DFT results

Ru<sub>2</sub>Si contact to diamond(001) by r2SCAN → interface energy per unit area 3.93 J/m2
Zr<sub>3</sub>Au contact to zinc oxide (0001) by r2SCAN → interface energy per unit area -4.73 J/m2
molybdenum phosphide contact to aluminum nitride (10-10) by r2SCAN → interface energy per unit area 2.72 J/m2
C49-TiSi2 on InP(001) by r2SCAN → interface energy per unit area 0.51 J/m2
tungsten disilicide contact to silicon(110), with interfacial Ag by r2SCAN → interface energy per unit area 1.79 J/m2
Lu<sub>3</sub>Si<sub>5</sub> contact to germanium(111) by r2SCAN → interface energy per unit area 0.30 J/m2
cobalt disilicide contact to silicon(111), with interfacial C by r2SCAN → interface energy per unit area 1.15 J/m2
zirconium contact to c-BN(110) by r2SCAN → interface energy per unit area 0.74 J/m2
ZrRh3 on ZnO(000-1) by r2SCAN → interface energy per unit area -0.81 J/m2
vanadium disilicide contact to H-terminated diamond(110) by r2SCAN → interface energy per unit area 1.45 J/m2
erbium monosilicide contact to silicon(001), with interfacial Hf by r2SCAN → interface energy per unit area 0.70 J/m2
VNi<sub>3</sub> contact to zinc selenide (001) by r2SCAN → interface energy per unit area 1.34 J/m2